First-principles data

Within HSE06 hybrid DFT, the (0 0 1) surface plane of Ba$_{2}$Ge$_{2}$Te$_{5}$ (Pna2$_{1}$) (terminated by a half-occupied layer of Te over Te and Ge, from the bulk band edges) is found to have an electron affinity χ of 4.48 eV.
Within r2SCAN meta-GGA, the (0 1 0) surface plane of Na$_{3}$LiP$_{2}$O$_{7}$ (C222$_{1}$) (terminated by Li over a half-occupied layer of Na and 2 O, from the bulk band edges) is found to have an electron affinity χ of -0.21 eV.
Within r2SCAN meta-GGA, the (10-10) surface plane of Er$_{3}$CuSiS$_{7}$ (P6$_{3}$) (terminated by S over S and Er, from the bulk band edges) (remark: 4f levels left out) is found to have an electron affinity χ of 3.69 eV.
Within r2SCAN meta-GGA, the (110) surface of Hg2SnSiP4 (I-4) (ending in HgSiP2 over P, from the bulk band edges) is found to have an electron affinity χ of 4.62 eV.
The (1 1 0) surface plane of Ag$_{2}$CdSnTe$_{4}$ (I-42m) (terminated by Ag$_{2}$Te$_{2}$ over CdSnTe$_{2}$, from the bulk band edges) was studied in HSE06 hybrid DFT, where its electron affinity χ equals 5.21 eV.
Within r2SCAN+U, the (01-12) surface plane of CrMoF$_{6}$ (R-3) (terminated by F over 2 F, from the bulk band edges) is found to have an electron affinity χ of 4.91 eV.
The (100) surface of Ba3Fe2Ge4O14 (C2) (ending in half a plane of BaFe2 over 2 O, from the bulk band edges) was studied in HSE06 hybrid DFT, where its electron affinity χ equals 1.41 eV.
The (121) surface of C4H14MnN8O6 (P-1) (ending in H over H, O, H and CHNO2, from the bulk band edges) was studied in r2SCAN+rVV10, where its electron affinity χ equals 3.77 eV.
Within HSE06 hybrid DFT, the (1 0 0) surface plane of SnRuTe (P2$_{1}$/c) (terminated by Sn over Ru, from the bulk band edges) is found to have an electron affinity χ of 3.87 eV.
Within HSE06 hybrid DFT, the (2-1-15) surface plane of InSiS$_{3}$ (P-31m) (terminated by 3 S (out of In$_{2}$S$_{6}$) over Si, In$_{2}$S$_{3}$ (out of In$_{2}$S$_{6}$) and Si, from the bulk band edges) is found to have an electron affinity χ of 4.54 eV.
The (101) surface of RbPrTe4 (P4/nbm) (ending in Te over Te and RbPr, from the bulk band edges) was studied in r2SCAN+rVV10 (remark: 4f levels left out), where its electron affinity χ equals 3.40 eV.
Within HSE06 hybrid DFT, the (1 0 0) surface plane of half-Heusler titanium nickel stannide (terminated by a half-occupied layer of Ni over TiSn, from the bulk band edges) is found to have an electron affinity χ of 3.86 eV.
The (100) surface of SrCu(OH)4·H2O (P2/c) (ending in H over O and H, from the bulk band edges) was studied in HSE06 hybrid DFT, where its electron affinity χ equals 0.97 eV.
Within r2SCAN meta-GGA, the (1 1 0) surface plane of pseudocubic Si$_{3}$P$_{4}$ (P-43m) (terminated by SiP$_{2}$ over P, from the bulk band edges) is found to have an electron affinity χ of 5.06 eV.
Within r2SCAN+rVV10, the (1 0 1) surface plane of AgMg$_{2}$AlSe$_{4}$ (I-42m) (terminated by a half-occupied layer of Ag over Se, from the bulk band edges) is found to have an electron affinity χ of 3.70 eV.
The (112) surface of CdSO4 (Cmcm) (ending in O over O and O, from the bulk band edges) was studied in HSE06 hybrid DFT, where its electron affinity χ equals 3.99 eV.
Within r2SCAN meta-GGA, the (0 1 0) surface plane of CuScW$_{2}$O$_{8}$ (P-1) (terminated by a half-occupied layer of Cu over O, from the bulk band edges) is found to have an electron affinity χ of 4.58 eV.
Within r2SCAN+rVV10, the (20-1) surface of Ba2SrCaSe4 (P2/m) (ending in half a plane of SrCa over Se, from the bulk band edges) is found to have an electron affinity χ of 1.83 eV.
The (1 1 0) surface plane of AgCuAl$_{2}$Te$_{4}$ (I-4) (terminated by AgAlTe$_{2}$ over CuAlTe, from the bulk band edges) was studied in r2SCAN+rVV10, where its electron affinity χ equals 3.56 eV.
The (0 1 0) surface plane of Ca$_{2}$ScWO$_{6}$ (P2$_{1}$/c) (terminated by O over O and Ca, from the bulk band edges) was studied in r2SCAN+U, where its electron affinity χ equals 3.22 eV.
Within HSE06 hybrid DFT, the (0 0 1) surface plane of BeCdGe$_{2}$P$_{4}$ (I-4) (terminated by a half-occupied layer of CdGe over 2 P, from the bulk band edges) is found to have an electron affinity χ of 3.00 eV.
Within HSE06 hybrid DFT, the (1 0 -1) surface plane of lanthanum monosilicate (La$_{2}$SiO$_{5}$) (P2$_{1}$/c) (terminated by O over 2 O and La, from the bulk band edges) is found to have an electron affinity χ of 0.93 eV.
Within HSE06 hybrid DFT, the (01-1) surface of RuP3O9 (P-1) (ending in O over P, from the bulk band edges) is found to have an electron affinity χ of 6.13 eV.
Within HSE06 hybrid DFT, the (0 0 1) surface plane of Hg$_{2}$Cd$_{3}$SeS$_{4}$ (I-4m2) (terminated by a half-occupied layer of Hg over Se, from the bulk band edges) is found to have an electron affinity χ of 4.72 eV.